Calculated properties

r2SCAN+rVV10 gives an Cu adatom at a close-packed step on Cu(100) with Mg at alternate step-edge sites (remark: the adatom is metastable, as it's lower once it enters or rearranges the surface; the added element's arrangement is assumed) an energy at the step's foot relative to the terrace of -0.556 eV. RPBE gives a single Mo adatom at a close-packed step, with Sb in every second site of its edge, of Mo(110) (remark: the adatom is metastable, as it's lower once it enters or rearranges the surface; the added element's arrangement is assumed) an energy at the step's foot relative to the terrace of -0.216 eV. GGA-PBEsol gives a single Rh adatom at an A step (with a square microfacet), with Ta in every second site of its edge, of Rh(111) (remark: the added element's arrangement is assumed) an energy at the step's foot relative to the terrace of -1.598 eV. GGA-PBEsol predicts that a single Ir adatom at a close-packed step on the Ta(110) surface has an energy at the step's foot relative to the terrace of -0.707 eV. GGA-PBEsol gives a single Ag adatom at a close-packed step of Ag(100) an energy at the step's foot relative to the terrace of -0.303 eV. RPBE gives a single ruthenium adatom at a B step with a triangular microfacet on Ru(0001), with In in every third edge site (remark: the adatom is metastable, as it's lower once it enters or rearranges the surface; functionals disagree on its spin; the added element's arrangement is assumed) an energy at the step's foot relative to the terrace of -0.411 eV. r2SCAN+rVV10 gives an isolated Cu adatom at the A step of stepped Ir(111) (square microfacet) an energy at the step's foot relative to the terrace of -0.995 eV. RPBE predicts that a single Pd adatom at an A step (with a square microfacet) of Pd(111) (remark: the slab's magnetism may be an artefact) has an energy at the step's foot relative to the terrace of -0.628 eV. GGA-PBEsol gives Al/Al(111), single adatom at an A-type step an energy at the step's foot relative to the terrace of -0.760 eV.